DFT results

Ca₂Ni₂In (#71); r2SCAN meta-GGA; elastic stiffness constant C11 113 GPa; elastic stiffness constant C12 59.8 GPa; elastic stiffness constant C13 51.9 GPa; elastic stiffness constant C22 110 GPa; elastic stiffness constant C23 33.3 GPa; elastic stiffness constant C33 75.9 GPa
Sc₃Te₂Se₂ (#12); r²SCAN+rVV10; elastic stiffness constant C11 84.7 GPa; elastic stiffness constant C12 37.8 GPa; elastic stiffness constant C13 31.9 GPa; elastic stiffness constant C22 103 GPa; elastic stiffness constant C23 22.0 GPa; elastic stiffness constant C33 97.7 GPa
In₂V₂O₇ (#227); r²SCAN+U; elastic stiffness constant C11 373 GPa; elastic stiffness constant C12 138 GPa; elastic stiffness constant C44 43.5 GPa
SrGe(BO₃)₂ (#148); r2SCAN meta-GGA; elastic stiffness constant C15 -24.5 GPa
Ba₂Cu₃O₄Cl₂ (#139); r2SCAN meta-GGA; elastic stiffness constant C11 181 GPa; elastic stiffness constant C12 76.5 GPa; elastic stiffness constant C13 30.0 GPa; elastic stiffness constant C33 39.5 GPa; elastic stiffness constant C44 15.8 GPa; elastic stiffness constant C66 34.8 GPa
Ba₁₂Zn₆Al (#204); r2SCAN meta-GGA; elastic stiffness constant C11 23.1 GPa; elastic stiffness constant C12 9.5 GPa; elastic stiffness constant C44 7.7 GPa
Zr₃Ir₂AuZn₃ (#189); r2SCAN meta-GGA; elastic stiffness constant C11 249 GPa; elastic stiffness constant C12 116 GPa; elastic stiffness constant C13 131 GPa; elastic stiffness constant C33 171 GPa; elastic stiffness constant C44 77.0 GPa
Ca₄Mg (#12); r2SCAN meta-GGA; elastic stiffness constant C44 17.3 GPa; elastic stiffness constant C55 9.6 GPa; elastic stiffness constant C66 16.7 GPa; elastic stiffness constant C15 9.8 GPa; elastic stiffness constant C25 0.3 GPa; elastic stiffness constant C35 -9.7 GPa
ThPd₂Si₂ (#139); r2SCAN meta-GGA; elastic stiffness constant C11 230 GPa; elastic stiffness constant C12 95.5 GPa; elastic stiffness constant C13 127 GPa; elastic stiffness constant C33 239 GPa; elastic stiffness constant C44 84.9 GPa; elastic stiffness constant C66 63.2 GPa
Ta6RhAu (Pm-3); r2SCAN meta-GGA; elastic stiffness constant C11 443 GPa; elastic stiffness constant C12 119 GPa; elastic stiffness constant C44 77.0 GPa
BaPd₃S₄ (#223); r2SCAN meta-GGA; elastic stiffness constant C11 139 GPa; elastic stiffness constant C12 67.8 GPa; elastic stiffness constant C44 50.7 GPa
CaCo₄O₈ (#12); r²SCAN+U; elastic stiffness constant C46 17.6 GPa
C₆H₄N₂S₃ (#9); r²SCAN+rVV10; elastic stiffness constant C44 12.9 GPa; elastic stiffness constant C55 11.6 GPa; elastic stiffness constant C66 10.5 GPa; elastic stiffness constant C15 -4.2 GPa; elastic stiffness constant C25 2.5 GPa; elastic stiffness constant C35 -3.4 GPa
YMg₁₁Au (#12); r2SCAN meta-GGA; elastic stiffness constant C11 94.2 GPa; elastic stiffness constant C12 22.1 GPa; elastic stiffness constant C13 24.1 GPa; elastic stiffness constant C22 86.1 GPa; elastic stiffness constant C23 34.2 GPa; elastic stiffness constant C33 85.3 GPa
NaN₃ (#12); r2SCAN meta-GGA; elastic stiffness constant C44 2.4 GPa; elastic stiffness constant C55 16.0 GPa; elastic stiffness constant C66 12.2 GPa; elastic stiffness constant C15 15.8 GPa; elastic stiffness constant C25 0.2 GPa; elastic stiffness constant C35 21.6 GPa
RbAg₂FeV₂O₈ (#147); r²SCAN+U; elastic stiffness constant C15 -3.9 GPa